First-principles data

Within r²SCAN, monoclinic V₅C₂ [C2/m, #12] is found to have a computed Eg of 0.00 eV.